Calculated properties

## (101) face of low cristobalite (SiO$_2$), initially with 4.9 surface F atoms/nm², following HF uptake of 2.5 molecules/nm², A = 1.63 nm² per surface cell
r2SCAN+rVV10 results
remark: a rebuilt layer, which a real surface needn't reach
mean Bader charge (added F bonded to 1 Si): -0.86 e
mean F-Si bond length (added F bonded to 1 Si): 1.567 Å

## H-terminated Si(111) (one H per top Si atom) with 2.6 HCl per nm² adsorbed, A = 1.15 nm² per surface cell
r2SCAN+rVV10 results
remark: a rebuilt layer, which a real surface needn't reach
mean Bader charge (added H bonded to 1 Si): -0.67 e
mean H-Si bond length (added H bonded to 1 Si): 1.490 Å

## rearranged variant of OH/a-InGaZnO$_4$ after 3.4 Cl-for-OH substitutions per nm², A = 1.16 nm² per surface cell
r2SCAN+rVV10 results
remark: a rebuilt layer, which a real surface needn't reach; one patch of a glass that a learned potential made
mean Bader charge (added Cl bonded to 1 Ga): -0.61 e
mean Cl-Ga bond length (added Cl bonded to 1 Ga): 2.145 Å

## structurally rearranged NH$_2$- and NH-functionalized amorphous Si$_3$N$_4$ that has adsorbed 0.9 HF molecules per square nanometer, A = 1.16 nm² per surface cell
r2SCAN+rVV10 results
remark: a rebuilt layer, which a real surface needn't reach; one patch of a glass that a learned potential made
mean Bader charge (added H bonded to 1 N): 0.42 e
mean H-N bond length (added H bonded to 1 N): 1.001 Å